{"formula": "magnesium yttrium nitride MgY2N", "sg": "P63/mmc", "xc": "DFT (LDA)", "density of states N(E) averaged over approximately EF ± 0.4 eV [states/eV per atom]": 0.844}
{"formula": "TaSiC2", "sg": "P-4m2", "case": "neutral C vacancy (next to 2 Si and 2 Ta), 32-atom cell, from the pure elements", "xc": "rev-vdW-DF2", "remark": "doubtful: it includes the strain energy of another functional's geometry", "E_f [eV]": 1.80}